Computed values

1. junction between β-Al0.5In0.25Ga1.25O3 and β-Al1.25In0.25Ga0.5O3 on a (−201) β-Ga2O3 substrate: a dielectric-dependent hybrid + spin-orbit coupling (remark: this method failed a lab check: barrier for holes) valence band offset Ev(β-Al0.5In0.25Ga1.25O3) − Ev(β-Al1.25In0.25Ga0.5O3) 0.297 eV